DFT results

compound, system, functional, remark, log10 of the forward rate constant in s⁻¹ at 200 °C, log10 of the forward rate constant in s⁻¹ at 300 °C, log10 of the forward rate constant in s⁻¹ at 400 °C, log10 of the unblocked reaction probability per gas-surface encounter at 300 °C (no blocking by the layer)
Ru(PF3)5(a) → Ru(PF3)4(a) + PF3(a) on iodine-precovered ruthenium (0001) at 2.5 I nm⁻², in-plane cell area 1.59 nm², harmonic transition-state theory on r2SCAN+rVV10//rev-vdW-DF2, "the same calculation in rev-vdW-DF2 missed its lab check on clean surfaces' barriers; the layer has a lower arrangement that the search missed; the search may have missed a lower arrangement of the layer; the saddle is mainly another motion than the bond's breaking; may be too fast, as any rise to the separated fragments isn't counted; a reactant or product has no intact minimum; further bonds break past the saddle", 8.0, 8.6, 9.0, -1.4